r²SCAN gives As-site Al (site 2 of 2) in monoclinic As3 Sc8 Se4 (#12) (1 in 6) a density of states within about 0.4 eV of the Fermi level of 0.465 states/eV per atom.